Q: What does r2SCAN give for clean PtSi(010) surface (MnP-type structure) (p(1×1) cell)?
A: The relaxation of the top interlayer spacing (negative if it contracts) is -7.2 %.

Task: estimate the RPBE ΔSCF on r2SCAN+rVV10 geometries result for a C atom (bonded to H, O and 2 C) of intact adsorbed iPrOH on Ir(111), with a quarter layer of O in fcc hollows (2×2) (coverage 0.98 per nm²) (remark: not checked against measurements).
Answer: core-level C 1s binding-energy shift (relative to C bonded to H, O and 2 C in gaseous iPrOH, after adding the adsorbate-free surface's work function) -0.57 eV

Task: estimate the LDA result for ZrO₂ (Pca2₁) doped with Ti at 6.25% of the cation sublattice (biaxially strained (-3%) (111) film, single Zr₃₀Ti₂O₆₄ SQS, coherent polarization reversal by exchange of the polar and nonpolar spacer layers) (remark: not checked against measurements).
Answer: switching barrier 23.8 meV per formula unit, energy of the reversed state relative to the start, with the dopants left in place 0.0 meV per formula unit and spontaneous polarization (half the charge switched along c) 64.4 μC/cm²

Task: estimate the RPA+rSE@PBEsol//r2SCAN+rVV10 result for SiCl₄ on Si₀.₅Ge₀.₅(100) with Si–OH and Ge–H on every dimer, arranged on alternate sides of the row (coverage 0.82 × 10¹⁴ cm⁻², molecular state) (remark: not checked against measurements; one random arrangement of the alloy).
Answer: adsorption energy (negative if bound) -0.36 eV